Simulation summary

Formula  Symmetry  System  Theory  Remark  Result
Hf15AuGe16  Cm  NM calculation  r2SCAN  -  density 11.42 g/cm³; cohesive energy 5.61 eV/atom; states at Fermi level 0.31 per eV per atom
ordered HgTe0.25Se0.75 (230) surface  Pmn21  -  r2SCAN+rVV10  perhaps lowered by a distortion  surface energy 0.2 J/m2
Ta8Ru (2-1-13) surface  R-3  -  r2SCAN+rVV10  -  surface energy 3.0 J/m2
SrNi2(AsO4)2  R-3  neutral oxygen-site vacancy (VO)  r2SCAN+U  -  change of the net moment by a vacancy 0.00 μB
Gd5N  C2/m  -  r2SCAN+rVV10  -  largest atomic moment 7.89 μB; magnetisation 0.00 T; size of the spin polarisation at Fermi level 0.00 %; lead of parallel spins over the best other order -54 meV per magnetic atom
CsPaO3  Pm-3m  -  HSE06  -  calculated least direct gap 4.95 eV
SbAsSe3 (010) surface  P21/c  -  r2SCAN  -  ionization energy 5.6 eV
ZnMnSnO4  P4122  neutral oxygen-site vacancy (VO), O-rich limit  r2SCAN+U  -  defect formation energy 4.4 eV
ZrVN (001) surface  P4/nmm  -  RPBE  -  adsorption energy of O by RPBE 0.07 eV; adsorption energy of CO by RPBE -0.49 eV; adsorption energy of O less that of CO by RPBE 0.56 eV
ordered CuGa0.5Al0.5S2  I-4  -  HSE06  -  calculated least direct gap 2.65 eV
Y6Bi17RhO36  P1  -  HSE06  -  calculated least direct gap 2.37 eV
CaMg7Zn4O12 (01-11) surface  P3m1  -  r2SCAN  -  surface energy 0.9 J/m2
BaSi(PO4)2  C2/m  -  r2SCAN  -  shear modulus 62 GPa; Young's modulus 150 GPa
CaAc2S4  I-42d  -  r2SCAN  -  energy of formation -2.5 eV/atom
Ca3In2Ge3O12 garnet (211) surface  -  -  r2SCAN  may be polar  surface energy 1.8 J/m2
Sc2NH  P3m1  -  PBEsol  -  net moment 0.1 μB/atom